First-principles data

1T-LiTiS2(10-10) (P-3m1, No. 164), 5.9-Å-thick slab
functional: GGA-PBEsol
electronic DOS in a window of about ±0.2 eV centered on the Fermi energy: 0.758 states/eV per atom

ScHf2C3(10-10) (P-3m1, No. 164), 8.5-Å-thick slab
functional: GGA-PBEsol
remark: doubtful
electronic DOS in a window of about ±0.2 eV centered on the Fermi energy: 0.308 states/eV per atom

KNi2Se2(100) (I4/mmm, No. 139), 5.8-Å-thick slab
functional: GGA-PBEsol
electronic DOS in a window of about ±0.2 eV centered on the Fermi energy: 1.176 states/eV per atom

Si2CGe (Pmn2_1, No. 31)
functional: PBE+D3(BJ)
electronic DOS in a window of about ±0.2 eV centered on the Fermi energy: 0.134 states/eV per atom